Computed values

| Crystal | Space group | Case | Method | IP [eV] |
|---|---|---|---|---|
| CdHg2S3 | P3m1 | (11-20) surface, 4.2 Å film | DFT-PBE | 5.7 |